- reaction Ru(chd)(CO)3* → Ru(chd)(CO)2* + CO* on Ru(10-11), chd: 1,3-cyclohexadiene: harmonic transition-state theory on RPBE//rev-vdW-DF2 (remark: no saddle, as the path falls straight to the products) log10 k_f(200 °C) in s⁻¹ 12.8, log10 k_f(300 °C) in s⁻¹ 12.8, log10 k_f(400 °C) in s⁻¹ 12.8, log10 of the site-normalized backward rate constant in s⁻¹ at unit coverages, 300 °C 5.6, log₁₀ of the surface reaction probability per collision from the gas phase at 300 °C 0.0
- the reaction MoO2* → MoO* + O* on Mo(110) precovered with 7.1 C per nm², 1.12 nm² cell: harmonic transition-state theory on optB88-vdW//rev-vdW-DF2 (remark: the same calculation in rev-vdW-DF2 missed its lab check on clean surfaces' barriers; the surface itself rearranges; the layer has a lower arrangement that the search missed; the search may have missed a lower arrangement of the layer; may include a further rebuilding of the surface) log10 k_f(200 °C) in s⁻¹ -1.0, log10 k_f(300 °C) in s⁻¹ 1.5, log10 k_f(400 °C) in s⁻¹ 3.2
- the reaction Rh(C2H4)2(Cp)* → Rh(cyclo[CCHCHCHCH])(C2H4)2* + H* on Rh(211) precovered with 7.3 CO per nm², 1.78 nm² cell: harmonic transition-state theory on rev-vdW-DF2 (remark: this method missed its lab check on clean surfaces' barriers; an adsorbate's ring lies on the surface, and has nearly left its metal; an adsorbed state may be short-lived; may be too fast, as any rise to the separated fragments isn't counted) log10 k_f(200 °C) in s⁻¹ 10.1, log10 k_f(300 °C) in s⁻¹ 10.7, log10 k_f(400 °C) in s⁻¹ 11.1
- the reaction cyclo[C(CH3)CCCHCH(O)]* → cyclo[C(CH2)CCCHCH(O)]* + H* on Ir(100): harmonic transition-state theory on RPBE//rev-vdW-DF2 log10 k_f(200 °C) in s⁻¹ 5.0, log10 k_f(300 °C) in s⁻¹ 6.4, log10 k_f(400 °C) in s⁻¹ 7.4, log10 of the site-normalized backward rate constant in s⁻¹ at unit coverages, 300 °C 5.8